Crystal	Symmetry	System	Method	Remark	Result
Hf3Ge2	P4/mbm	neutral N interstitial, 30-atom cell, Hf-rich	r²SCAN+D3(BJ)-ATM	doubtful: it includes the strain energy of another functional's geometry	formation energy -2.75 eV
HfZrSi$_2$O$_8$	I-4, tetragonal	-	MACE-MPA-0 (machine-learned potential)	-	formation energy -3.24 eV/atom
Ir$_2$PtNiSi$_4$	Pm, monoclinic	Si-site Ga ($\mathrm{Ga_{Si}}$) (site 4 of 4), 25% Ga	DFT (PBEsol)	-	density of states within about 0.4 eV of the Fermi level 0.318 states/eV per atom
ScTaC$_2$	R-3m, rhombohedral	Ta-site W ($\mathrm{W_{Ta}}$), 1 in 7	DFT (PBEsol)	-	lattice constant a 3.163 Å; lattice constant c 15.77 Å; mean distance from the doped site to its 6 nearest neighbours 2.179 Å; change in volume per atom -0.740 %
epsilon-In$_2$S$_3$ (0001)	-	5.9 Å film	DFT (PBEsol)	-	ionization energy 5.92 eV
SnPb$_5$S$_4$Se$_2$	Cmmm, orthorhombic	-	DFT (PBE)	-	energy of mixing from Pb3S2Se and Sn3S2Se in the I4/mmm structure -1.061 meV/atom
Sn2GeSe6	C2/m	-	PET-OMAD-S+D3(BJ) (machine-learned potential)	-	formation energy -0.29 eV/atom
Mg$_2$Cd$_2$HgTeSe$_4$	C2, monoclinic	-	DFT (PBEsol)	-	formation energy -0.69 eV/atom